First-principles data

4H-silicon carbide, C self-interstitial, 4H polytype, charge -1, spin 1/2, about Cs symmetry, nucleus: C with 1 C at 1.43 Å and 3 Si at 1.78 to 2.03 Å, part of the defect, 1.43 Å from the atom with the most spin; DD-PBE0 on HSE06 geometries; A<sub>iso</sub>(¹³C) -6.39 MHz; dipolar ¹³C hyperfine coupling constant T (A∥ = a<sub>iso</sub> + 2T) 11.3 MHz; spin density integrated over the atom's Voronoi cell 0.090 electrons